DFT results

Ca<sub>3</sub>SnTe<sub>4</sub> in P4/mmm was studied in r2SCANh, where its volume equals 32.6 Å³ per atom.

Os<sub>5</sub>Pt in C2/m was studied in r2SCAN, where its volume equals 14.2 Å³ per atom.

Within r2SCAN, BaTiF6 in R-3m is found to have a volume of 14.3 Å³ per atom.

Within r2SCAN, VB3 in C2/m is found to have a volume of 7.7 Å³ per atom.

YPtGa3 in Pnma was studied in r2SCAN, where its volume equals 18.7 Å³ per atom.

Sr<sub>8</sub>Y<sub>3</sub>Cu<sub>8</sub>Nb<sub>4</sub>SiO<sub>32</sub> in P1 was studied in r2SCAN, where its volume equals 12.4 Å³ per atom.

Within r2SCAN+rVV10, Y<sub>2</sub>CoRu<sub>3</sub> in R-3m is found to have a volume of 17.0 Å³ per atom.

Within r2SCAN, La<sub>6</sub>ZnSi<sub>2</sub> in Immm is found to have a volume of 30.4 Å³ per atom.

HgGeTe in Imm2 was studied in r2SCAN+rVV10, where its volume equals 30.5 Å³ per atom.

In24WSi23O72 in C2 was studied in r2SCAN, where its volume equals 13.5 Å³ per atom.

ScPtAl in Pnma was studied in r2SCAN, where its volume equals 17.5 Å³ per atom.

LaZr<sub>4</sub>N<sub>4</sub> in I4/m was studied in r2SCAN, where its volume equals 14.7 Å³ per atom.